RPBE ΔSCF on r2SCAN+rVV10 geometries run on bare RuAl(110), surface Ru atom (bonded to H, 6 Al and 4 Ru, and to Al of the adsorbate; 0.1 Å above the adsorbate-free surface's top heavy atom; one of 2 alike) beside intact adsorbed AlH3(NMe3), coverage 1.00 per nm² (remark: its lab check passed, but had no case like this; partly dissociated, with a bond stretched by over 18%; its calibration, in a metal, may not carry over) finished: BE(Ru 3d5/2) relative to the Fermi edge with single-line experimental calibration = 279.00 eV